Calculated properties

Within AM05, Bi substituting for Te (next to 1 Mo and 2 W) in W3MoSe4Te4 [Pmm2] (25% Bi) (remark: doubtful) is found to have a total magnetization of the cell of 0.099 Bohr magnetons and a max. atomic spin moment m_s of 0.038 Bohr magnetons.

Within DFT-PBEsol, SnSi5C6 [Cm] is found to have a lattice parameter a of 11.75 Å, a lattice constant b of 3.150 Å, a cell parameter along the c axis of 7.531 Å and a ∠(a, c) of the conventional cell of 105.6 degrees.

Fe3CoNi4 [Pm] was studied in DFT-PBE (remark: doubtful: it includes the strain energy of another functional's geometry), where its alloy formation enthalpy from the Amm2 parent compounds Fe3Co5 and Fe3Ni5 equals -6.957 meV atom⁻¹.

A (110)-oriented surface of MoB4 [Immm] (7.6 Å thin film) was studied in DFT (LDA), where its work function equals 5.3 eV.

The point defect Pd(Ni) (6-fold site) in C15b ZrNi5 (Pd doping level: 5%) was studied in DFT-PBE (remark: doubtful), where its electronic DOS in a window of about ±0.4 eV centered on the Fermi energy equals 1.124 states/eV per atom, its spin polarisation in the vicinity of the Fermi level equals -20.08 % and its total magnetization of the cell equals 2.382 Bohr magnetons.

LiAgS [I4/mmm] was studied in SevenNet-0 (machine-learned potential), where its bulk modulus equals 31 GPa.

Within DFT-PBEsol, the neutral point defect V(Bi) in half-Heusler MgCuBi [F-43m] (calculated in a cell of 24 atoms) is found to have a mean radial displacement of the defect's first coordination shell (positive outward) of 0.088 Å and a max. displacement of host atoms of 0.166 Å.

The (11-20) surface of Ga2NP [R3m] (5.3 Å film) was studied in DFT-PBE, where its ionization potential (IP) equals 5.2 eV.